Task: estimate the MACE-MPA-0 (machine-learned potential) result for the (001) surface of tetragonal WSi2 (I4/mmm) (11.7 Å film).
Answer: surface energy 2.24 J/m²